DFT results

Calculations on HfZrGeSi3 (C2, #5) with PET-OMat-S (machine-learned potential) yield an E_mix (ref. Hf2GeSi3 and Zr2GeSi3, both C2) of 0.026 meV/atom.
With PET-OMat-S (machine-learned potential), we obtain for the (100) surface of Sr2ZrSnO6 (P4/mbm) (11.6 Å film) a surface energy of 0.99 J/m².